With r2SCAN, we obtain for the titanium nitride TiN (R3m, #160) a reflectance (450 nm) of 33 %, a reflectance (550 nm) of 54 %, a reflectance (633 nm) of 58 % and a reflectance (650 nm) of 59 %.
Calculations on the Ni-Au-Bi compound NiAuBi2 (P-3m1, #164) with r2SCAN yield a reflectance (450 nm) of 67 %, a reflectance (550 nm) of 65 %, a reflectance (633 nm) of 64 % and a reflectance (650 nm) of 65 %.
Calculations on Zr4Si3Sb5 (P-4m2, #115) with r2SCAN yield a reflectance (450 nm) of 53 %, a reflectance (550 nm) of 54 %, a reflectance (633 nm) of 50 % and a reflectance (650 nm) of 49 %.
Calculations on the Pd-Au-Ga compound Pd2Au3Ga2 (C2/m, #12) with r2SCAN yield a reflectance (450 nm) of 48 %, a reflectance (550 nm) of 52 %, a reflectance (633 nm) of 62 % and a reflectance (650 nm) of 66 %.
Calculations on the Mg-Ag-Au compound Mg3AgAu2 (P4/mmm, #123) with r2SCAN yield a reflectance (450 nm) of 86 %, a reflectance (550 nm) of 86 %, a reflectance (633 nm) of 84 % and a reflectance (650 nm) of 83 %.
With r2SCAN, we obtain for the Ta-Ru-Pt compound Ta2RuPt (P4/mmm, #123) a reflectance (450 nm) of 57 %, a reflectance (550 nm) of 55 %, a reflectance (633 nm) of 50 % and a reflectance (650 nm) of 49 %.
With r2SCAN, we obtain for Sr2PdZnAl6 (R-3) a reflectance (450 nm) of 60 %, a reflectance (550 nm) of 59 %, a reflectance (633 nm) of 59 % and a reflectance (650 nm) of 59 %.
Calculations on the Sc-Ir compound Sc3Ir (Cmcm, #63) with r2SCAN yield a reflectance (450 nm) of 42 %, a reflectance (550 nm) of 52 %, a reflectance (633 nm) of 53 % and a reflectance (650 nm) of 53 %.
With r2SCAN, we obtain for the platinum phosphide Pt5P2 (C2/c, #15) a reflectance (450 nm) of 52 %, a reflectance (550 nm) of 53 %, a reflectance (633 nm) of 56 % and a reflectance (650 nm) of 56 %.
Calculations on Ta2RuB2 (P4/mnc) with r2SCAN yield a reflectance (450 nm) of 50 %, a reflectance (550 nm) of 51 %, a reflectance (633 nm) of 52 % and a reflectance (650 nm) of 53 %.
Calculations on Ce2ONSe (P3m1, #156) with r2SCAN yield a reflectance (450 nm) of 31 %, a reflectance (550 nm) of 33 %, a reflectance (633 nm) of 30 % and a reflectance (650 nm) of 29 %.
Calculations on Y4ON3 (Pm-3m) with r2SCAN yield a reflectance (450 nm) of 16 %, a reflectance (550 nm) of 7 %, a reflectance (633 nm) of 3 % and a reflectance (650 nm) of 8 %.
Calculations on the palladium sulfide Pd3S (Cmcm, #63) with r2SCAN yield a reflectance (450 nm) of 39 %, a reflectance (550 nm) of 46 %, a reflectance (633 nm) of 58 % and a reflectance (650 nm) of 59 %.
Calculations on Pd3Au8 (C2/m) with r2SCAN yield a reflectance (450 nm) of 51 %, a reflectance (550 nm) of 56 %, a reflectance (633 nm) of 60 % and a reflectance (650 nm) of 61 %.
With r2SCAN, we obtain for the Sr-Ru-Al compound SrRuAl11 (C2/m, #12) a reflectance (450 nm) of 68 %, a reflectance (550 nm) of 68 %, a reflectance (633 nm) of 69 % and a reflectance (650 nm) of 70 %.
With r2SCAN, we obtain for CuAuSbTe (R-3m, #166) a reflectance (450 nm) of 50 %, a reflectance (550 nm) of 64 %, a reflectance (633 nm) of 68 % and a reflectance (650 nm) of 68 %.
With r2SCAN, we obtain for the Co-Nb-In compound Co2NbIn (P4/mmm, #123) a reflectance (450 nm) of 54 %, a reflectance (550 nm) of 51 %, a reflectance (633 nm) of 53 % and a reflectance (650 nm) of 53 %.
Calculations on the niobium gallium germanide Nb2Ga3Ge (C2/m, #12) with r2SCAN yield a reflectance (450 nm) of 55 %, a reflectance (550 nm) of 53 %, a reflectance (633 nm) of 53 % and a reflectance (650 nm) of 54 %.
Calculations on the Ta-Nb-Rh compound Ta2Nb2Rh (I4/mmm, #139) with r2SCAN yield a reflectance (450 nm) of 53 %, a reflectance (550 nm) of 65 %, a reflectance (633 nm) of 69 % and a reflectance (650 nm) of 69 %.
With r2SCAN, we obtain for Rh3SbTe (Pmc21, #26) a reflectance (450 nm) of 52 %, a reflectance (550 nm) of 56 %, a reflectance (633 nm) of 55 % and a reflectance (650 nm) of 55 %.
Calculations on Mg6Ag5Ge (P2/m) with r2SCAN yield a reflectance (450 nm) of 78 %, a reflectance (550 nm) of 79 %, a reflectance (633 nm) of 77 % and a reflectance (650 nm) of 77 %.
With r2SCAN, we obtain for the Sr-Pt-Cu-Sn compound Sr2Pt4CuSn3 (P-4m2, #115) a reflectance (450 nm) of 46 %, a reflectance (550 nm) of 50 %, a reflectance (633 nm) of 56 % and a reflectance (650 nm) of 59 %.
Calculations on LuTaB4 (Immm) with r2SCAN yield a reflectance (450 nm) of 48 %, a reflectance (550 nm) of 52 %, a reflectance (633 nm) of 55 % and a reflectance (650 nm) of 56 %.
Calculations on the La-Y-Pd compound LaY2Pd (P4/mmm, #123) with r2SCAN yield a reflectance (450 nm) of 58 %, a reflectance (550 nm) of 55 %, a reflectance (633 nm) of 61 % and a reflectance (650 nm) of 61 %.
Calculations on the calcium scandium selenide CaScSe2 (P4/nmm, #129) with r2SCAN yield a reflectance (450 nm) of 13 %, a reflectance (550 nm) of 9 %, a reflectance (633 nm) of 7 % and a reflectance (650 nm) of 10 %.
Calculations on the Nb-Ni-Ru-Ir compound NbNiRuIr (Pmmm, #47) with r2SCAN yield a reflectance (450 nm) of 67 %, a reflectance (550 nm) of 67 %, a reflectance (633 nm) of 64 % and a reflectance (650 nm) of 64 %.
With r2SCAN, we obtain for the zirconium aluminum nitride Zr2AlN (R-3m, #166) a reflectance (450 nm) of 53 %, a reflectance (550 nm) of 55 %, a reflectance (633 nm) of 53 % and a reflectance (650 nm) of 53 %.
Calculations on the Ag-Zn-Al compound Ag4Zn2Al5 (C2/m, #12) with r2SCAN yield a reflectance (450 nm) of 74 %, a reflectance (550 nm) of 70 %, a reflectance (633 nm) of 68 % and a reflectance (650 nm) of 68 %.
With r2SCAN, we obtain for the barium nickel antimonide BaNi2Sb2 (P21/m, #11) a reflectance (450 nm) of 33 %, a reflectance (550 nm) of 31 %, a reflectance (633 nm) of 42 % and a reflectance (650 nm) of 44 %.
Calculations on the Ba-Pt-Ag compound Ba4PtAg2 (C2/m, #12) with r2SCAN yield a reflectance (450 nm) of 43 %, a reflectance (550 nm) of 51 %, a reflectance (633 nm) of 53 % and a reflectance (650 nm) of 53 %.
Calculations on the zirconium niobium boride ZrNb2B6 (P6/mmm, #191) with r2SCAN yield a reflectance (450 nm) of 42 %, a reflectance (550 nm) of 56 %, a reflectance (633 nm) of 66 % and a reflectance (650 nm) of 67 %.
Calculations on the bismuth scandium oxide BiSc2O2 (I4/mmm, #139) with r2SCAN yield a reflectance (450 nm) of 32 %, a reflectance (550 nm) of 33 %, a reflectance (633 nm) of 25 % and a reflectance (650 nm) of 23 %.